Computed values

cubic Cu1 Se7 Y8 [Fm-3m] | r2SCAN meta-GGA | bulk elastic modulus 74 GPa